| Crystal | Case | Theory | Remark | EB(Hf 4f7/2) (adsorbate-free surface E_vac = 0, calibrated to one experimental line) [eV] |
|---|---|---|---|---|
| bare monoclinic HfO2(001) | surface Hf atom (bonded to 6 O, and to O of the adsorbate; 1.1 Å below the adsorbate-free surface's top heavy atom) beside intact adsorbed H2O, coverage 0.95 per nm² | PBEsol ΔSCF on r2SCAN+rVV10 geometries | its lab check passed, but had no case like this; the surface is metastable, as it has a lower form; its calibration, in a metal, may not carry over; at best metastable, as a reacted form is lower; less sure for a transition metal in a compound | 21.90 |